Within HSE06, ZrO2:Sc,H (P21/c monoclinic) with 6.25% cation-site Sc and 3.12% anion-site H (0 GPa, Zr30Sc2O62H2 quasirandom supercell, single configuration) (remark: not checked against measurements) is found to have an average high-frequency dielectric constant ε∞ of 4.50.